DFT results

r²SCAN with a full core hole gives an O atom (neighbours Zn at 1.95 Å (which has 5 O), In at 2.04 Å (5 O), In at 2.12 Å (6 O); 2.78 Å from the defect) at an O vacancy (charge 0; the missing O was bonded to 4 In; nearest metals In at 2.2 Å, In at 2.2 Å, In at 2.4 Å, In at 2.4 Å and In at 3.1 Å) in amorphous indium gallium zinc oxide with an atomic ratio of In:Ga:Zn = 4:2:3 (broadened by 1 eV, energy scale aligned to the experimental peak of ZnO) (remark: not checked against measurements; a learned potential made the glass) a peak absorption cross section at the oxygen K edge (1st peak out of 4) of 0.83 Mb, a σ_abs at O K-edge peak 2 of 4 of 0.72 Mb, an O K-edge XAS peak height (absolute cross section, 3rd of 4 peaks) of 0.75 Mb and an oxygen K-edge X-ray absorption cross section at peak 4 of 4 of 0.49 Mb.
r²SCAN with a full core hole predicts that an O atom (of a hydroxyl; neighbours In at 2.23 Å (which has 5 O), In at 2.28 Å (6 O), In at 2.52 Å (6 O); H at 0.974 Å; 0.97 Å from the defect) at interstitial H (charge +1; as a hydroxyl; nearest metals In at 2.4 Å, In at 2.6 Å, Ga at 2.9 Å, In at 3.0 Å and Ga at 3.1 Å) in glassy InGaZnO4 (broadened by 1 eV, energy scale aligned to the experimental peak of ZnO) (remark: not checked against measurements; a learned potential made the glass) has a peak absorption cross section at the oxygen K edge (1st peak out of 2) of 1.75 Mb and a σ_abs at O K-edge peak 2 of 2 of 0.82 Mb.
r²SCAN with half a core hole predicts that an O atom (neighbours In at 2.11 Å (which has 5 O), In at 2.15 Å (5 O), In at 2.27 Å (6 O), In at 2.36 Å (6 O)) in glassy In2O3 (defect-free, melt-quenched sample 1, broadened by 1 eV, energy scale aligned to the experimental peak of ZnO) (remark: not checked against measurements; a learned potential made the glass) has a peak absorption cross section at the oxygen K edge (1st peak out of 3) of 1.06 Mb, a σ_abs at O K-edge peak 2 of 3 of 1.04 Mb and an O K-edge XAS peak height (absolute cross section, 3rd of 3 peaks) of 0.48 Mb.
r²SCAN with a full core hole predicts that an O atom (neighbours Zn at 1.85 Å (which has 4 O), Zn at 1.90 Å (4 O), In at 2.11 Å (5 O)) in amorphous indium gallium zinc oxide with an atomic ratio of In:Ga:Zn = 2:1:2 (defect-free, melt-quenched sample 4, broadened by 1 eV, energy scale aligned to the experimental peak of ZnO) (remark: not checked against measurements; a learned potential made the glass) has a peak absorption cross section at the oxygen K edge (1st peak out of 3) of 1.10 Mb, a σ_abs at O K-edge peak 2 of 3 of 0.70 Mb and an O K-edge XAS peak height (absolute cross section, 3rd of 3 peaks) of 0.46 Mb.
LAK with a full core hole on r²SCAN geometries gives an O atom (of a hydroxyl; neighbours Zn at 2.06 Å (which has 4 O), Zn at 2.11 Å (4 O), In at 2.25 Å (6 O); H at 1.001 Å; 1.0 Å from the defect) at interstitial H (charge +1; as a hydroxyl; nearest metals Zn at 2.4 Å, Zn at 2.5 Å, In at 2.5 Å, Zn at 2.5 Å and Ga at 2.6 Å) in amorphous indium gallium zinc oxide with an atomic ratio of In:Ga:Zn = 5:1:6 (broadened by 1 eV, energy scale aligned to the experimental peak of ZnO) (remark: not checked against measurements; a learned potential made the glass) a peak absorption cross section at the oxygen K edge (1st peak out of 2) of 0.87 Mb and a σ_abs at O K-edge peak 2 of 2 of 1.57 Mb.
r²SCAN with half a core hole gives an O atom (neighbours Zn at 1.91 Å (which has 4 O), In at 2.05 Å (5 O), In at 2.26 Å (6 O)) in amorphous In-Ga-Zn oxide (In:Ga:Zn = 1:1:2) (defect-free, quenched sample 1, 1 eV broadening, energy scale calibrated to ZnO's measured peak) (remark: not checked against measurements; a learned potential made the glass) a peak absorption cross section at the oxygen K edge (1st peak out of 5) of 0.79 Mb, a σ_abs at O K-edge peak 2 of 5 of 0.96 Mb, an O K-edge XAS peak height (absolute cross section, 3rd of 5 peaks) of 0.79 Mb, an oxygen K-edge X-ray absorption cross section at peak 4 of 5 of 0.74 Mb and an oxygen K-edge X-ray absorption cross section at peak 5 of 5 of 0.46 Mb.
r²SCAN with half a core hole predicts that an O atom (neighbours Ga at 1.90 Å (which has 4 O), In at 2.09 Å (5 O), In at 2.29 Å (6 O), In at 2.29 Å (4 O); 2.69 Å from the defect) at an O vacancy (charge 0; the missing O was bonded to 3 In; nearest metals In at 2.0 Å, In at 2.1 Å, In at 2.3 Å, In at 2.9 Å and Zn at 3.2 Å) in amorphous In-Ga-Zn oxide (In:Ga:Zn = 10:1:1) (1 eV broadening, energy scale calibrated to ZnO's measured peak) (remark: not checked against measurements; a learned potential made the glass; it may ionize in a larger cell) has a peak absorption cross section at the oxygen K edge (1st peak out of 3) of 0.68 Mb, a σ_abs at O K-edge peak 2 of 3 of 0.94 Mb and an O K-edge XAS peak height (absolute cross section, 3rd of 3 peaks) of 0.94 Mb.
LAK with a full core hole on r²SCAN geometries gives an O atom (neighbours Ga at 1.90 Å (which has 5 O), In at 2.04 Å (5 O), In at 2.20 Å (6 O)) in amorphous indium gallium zinc oxide with an atomic ratio of In:Ga:Zn = 3:1:2 (defect-free, melt-quenched sample 2, broadened by 1 eV, energy scale aligned to the experimental peak of ZnO) (remark: not checked against measurements; a learned potential made the glass) a peak absorption cross section at the oxygen K edge (1st peak out of 3) of 0.79 Mb, a σ_abs at O K-edge peak 2 of 3 of 1.05 Mb and an O K-edge XAS peak height (absolute cross section, 3rd of 3 peaks) of 0.45 Mb.
r²SCAN with a full core hole predicts that an O atom (neighbours Zn at 1.96 Å (which has 4 O), In at 2.18 Å (6 O), In at 2.26 Å (6 O), In at 2.38 Å (6 O); 3.27 Å from the defect) at an O vacancy (charge 0; the missing O was bonded to 1 In and 3 Zn; nearest metals Zn at 1.8 Å, Zn at 1.8 Å, Zn at 1.8 Å, In at 2.2 Å and Zn at 3.1 Å) in amorphous indium zinc oxide with an atomic In:Zn ratio of 1:3 (broadened by 1 eV, energy scale aligned to the experimental peak of ZnO) (remark: not checked against measurements; a learned potential made the glass; includes a lasting rearrangement of the glass) has a peak absorption cross section at the oxygen K edge (1st peak out of 2) of 0.83 Mb and a σ_abs at O K-edge peak 2 of 2 of 0.93 Mb.
r²SCAN with a full core hole predicts that an O atom (neighbours Ga at 1.84 Å (which has 4 O), Ga at 1.85 Å (4 O), Zn at 1.97 Å (4 O)) in amorphous indium gallium zinc oxide with an atomic ratio of In:Ga:Zn = 1:3:2 (defect-free, melt-quenched sample 2, broadened by 1 eV, energy scale aligned to the experimental peak of ZnO) (remark: not checked against measurements; a learned potential made the glass) has a peak absorption cross section at the oxygen K edge (1st peak out of 2) of 1.42 Mb and a σ_abs at O K-edge peak 2 of 2 of 0.88 Mb.
r²SCAN with a full core hole gives an O atom (neighbours Ga at 1.89 Å (which has 4 O), Ga at 1.91 Å (4 O), Zn at 2.06 Å (5 O), Zn at 2.11 Å (4 O)) in amorphous indium gallium zinc oxide with an atomic ratio of In:Ga:Zn = 1:3:6 (defect-free, melt-quenched sample 1, broadened by 1 eV, energy scale aligned to the experimental peak of ZnO) (remark: not checked against measurements; a learned potential made the glass) an O K-edge XAS cross section at the maximum of the sole peak of 1.53 Mb.
r²SCAN with half a core hole gives an O atom (neighbours Ga at 1.88 Å (which has 4 O), In at 2.10 Å (4 O), In at 2.12 Å (5 O); 2.56 Å from the defect) at an O vacancy (charge +2; the missing O was bonded to 3 In; nearest metals In at 2.6 Å, In at 2.6 Å, In at 2.7 Å, In at 3.1 Å and In at 3.5 Å) in amorphous indium gallium zinc oxide with an atomic ratio of In:Ga:Zn = 3:1:1 (broadened by 1 eV, energy scale aligned to the experimental peak of ZnO) (remark: not checked against measurements; a learned potential made the glass) a peak absorption cross section at the oxygen K edge (1st peak out of 3) of 1.00 Mb, a σ_abs at O K-edge peak 2 of 3 of 0.76 Mb and an O K-edge XAS peak height (absolute cross section, 3rd of 3 peaks) of 0.77 Mb.
LAK with a full core hole on r²SCAN geometries predicts that an O atom (neighbours Ga at 1.82 Å (which has 5 O), In at 2.11 Å (6 O), In at 2.16 Å (5 O)) in amorphous In-Ga-Zn oxide (In:Ga:Zn = 1:2:1) (defect-free, quenched sample 1, 1 eV broadening, energy scale calibrated to ZnO's measured peak) (remark: not checked against measurements; a learned potential made the glass) has a peak absorption cross section at the oxygen K edge (1st peak out of 4) of 0.85 Mb, a σ_abs at O K-edge peak 2 of 4 of 0.92 Mb, an O K-edge XAS peak height (absolute cross section, 3rd of 4 peaks) of 0.60 Mb and an oxygen K-edge X-ray absorption cross section at peak 4 of 4 of 0.50 Mb.
r²SCAN with a full core hole gives an O atom (of a hydroxyl; neighbours Ga at 1.92 Å (which has 5 O), In at 2.21 Å (6 O), In at 2.52 Å (6 O); H at 0.969 Å; 0.97 Å from the defect) at interstitial H (charge +1; as a hydroxyl; nearest metals Ga at 2.4 Å, In at 2.6 Å, Ga at 2.9 Å, In at 3.0 Å and In at 3.2 Å) in amorphous In-Ga oxide (In:Ga = 1:1) (1 eV broadening, energy scale calibrated to ZnO's measured peak) (remark: not checked against measurements; a learned potential made the glass) a peak absorption cross section at the oxygen K edge (1st peak out of 2) of 1.49 Mb and a σ_abs at O K-edge peak 2 of 2 of 0.96 Mb.
r²SCAN with half a core hole predicts that an O atom (neighbours Zn at 2.01 Å (which has 4 O), In at 2.13 Å (5 O), In at 2.15 Å (5 O), Zn at 2.16 Å (4 O); 2.31 Å from the defect) at an O vacancy (charge +2; the missing O was bonded to 2 In, 1 Ga and 1 Zn; nearest metals In at 2.3 Å, In at 2.3 Å, Zn at 2.5 Å, Ga at 2.9 Å and In at 3.3 Å) in amorphous indium gallium zinc oxide with an atomic ratio of In:Ga:Zn = 5:1:3 (broadened by 1 eV, energy scale aligned to the experimental peak of ZnO) (remark: not checked against measurements; a learned potential made the glass; the structure isn't a minimum in HSE06; includes a lasting rearrangement of the glass) has a peak absorption cross section at the oxygen K edge (1st peak out of 3) of 1.07 Mb, a σ_abs at O K-edge peak 2 of 3 of 0.57 Mb and an O K-edge XAS peak height (absolute cross section, 3rd of 3 peaks) of 0.80 Mb.
r²SCAN with half a core hole gives an O atom (neighbours Zn at 1.98 Å (which has 4 O), Zn at 1.98 Å (4 O), Zn at 2.04 Å (5 O), In at 2.27 Å (6 O)) in amorphous indium gallium zinc oxide with an atomic ratio of In:Ga:Zn = 1:1:4 (defect-free, melt-quenched sample 4, broadened by 1 eV, energy scale aligned to the experimental peak of ZnO) (remark: not checked against measurements; a learned potential made the glass) a peak absorption cross section at the oxygen K edge (1st peak out of 3) of 1.11 Mb, a σ_abs at O K-edge peak 2 of 3 of 1.09 Mb and an O K-edge XAS peak height (absolute cross section, 3rd of 3 peaks) of 0.72 Mb.
r²SCAN with half a core hole predicts that an O atom (neighbours Ga at 1.84 Å (which has 4 O), In at 2.11 Å (5 O), In at 2.16 Å (5 O)) in amorphous indium gallium zinc oxide with an atomic ratio of In:Ga:Zn = 2:2:1 (defect-free, melt-quenched sample 4, broadened by 1 eV, energy scale aligned to the experimental peak of ZnO) (remark: not checked against measurements; a learned potential made the glass) has a peak absorption cross section at the oxygen K edge (1st peak out of 2) of 0.90 Mb and a σ_abs at O K-edge peak 2 of 2 of 1.08 Mb.
LAK with a full core hole on r²SCAN geometries predicts that an O atom (neighbours In at 2.05 Å (which has 5 O), In at 2.09 Å (5 O), In at 2.18 Å (6 O); 2.54 Å from the defect) at an O vacancy (charge 0; the missing O was bonded to 4 In; nearest metals In at 1.9 Å, In at 2.1 Å, In at 2.2 Å, In at 2.4 Å and Zn at 3.5 Å) in amorphous indium zinc oxide with an atomic In:Zn ratio of 1:1 (broadened by 1 eV, energy scale aligned to the experimental peak of ZnO) (remark: not checked against measurements; a learned potential made the glass; it may ionize in a larger cell) has a peak absorption cross section at the oxygen K edge (1st peak out of 2) of 0.89 Mb and a σ_abs at O K-edge peak 2 of 2 of 0.80 Mb.
LAK with a full core hole on r²SCAN geometries predicts that an O atom (neighbours In at 2.15 Å (which has 5 O), In at 2.16 Å (5 O), In at 2.30 Å (6 O), In at 2.33 Å (6 O); 1.95 Å from the defect) at an O vacancy (charge +2; the missing O was bonded to 4 In; nearest metals In at 2.0 Å, In at 2.2 Å, In at 2.3 Å, In at 3.0 Å and Ga at 3.2 Å) in amorphous In-Ga oxide (In:Ga = 3:1) (1 eV broadening, energy scale calibrated to ZnO's measured peak) (remark: not checked against measurements; a learned potential made the glass) has a peak absorption cross section at the oxygen K edge (1st peak out of 3) of 1.11 Mb, a σ_abs at O K-edge peak 2 of 3 of 0.76 Mb and an O K-edge XAS peak height (absolute cross section, 3rd of 3 peaks) of 0.41 Mb.